First-principles data

r²SCAN predicts that an oxygen–oxygen defect pair (O_C–O_i) in 4H-silicon carbide (4H polytype, +2 charge state, C site with 4 Si neighbors at 1.88–1.90 Å) (remark: such values missed their lab check) has an initial-state C 1s binding-energy shift from the perfect crystal (one atom 3.8 Å from the defect's centre) of 0.83 eV.